BaCaZr2O6 (Amm2)
functional: PBE
calculated lowest direct band-gap energy E_dir: 3.710 eV

Sc2Sn2O7 (Fd-3m), under an applied pressure of 12 GPa
functional: PBE
calculated lowest direct band-gap energy E_dir: 3.007 eV